Task: estimate the PBEsol on HSE06 geometries result for Al on Zr's site next to Al on Zr's site in HfZrO4 (Pc) (polar orthorhombic phase, Hf and Zr in alternate (001) planes, charge -1, spin 1/2, about C1 symmetry, nucleus: Zr with 7 O at 2.04 to 2.32 Å, 3.55 Å from the atom with the most spin) (remark: this charge is never the stable one).
Answer: ⁹¹Zr quadrupole coupling constant CQ -20.3 MHz and N↑ − N↓ in the atom's Voronoi cell 0.003 electrons